Computed values

When Cs2HgF6 [Fm-3m] is calculated with r2SCAN, the D(E) averaged from about 0.4 eV below to about 0.4 eV above E_F is 0.609 states/eV per atom.
We ran PBEsol on the (11-20) surface of HfZr2MoC4 [R3m] (4.8 Å film) and found that its calculated band gap E_g is 0.00 eV.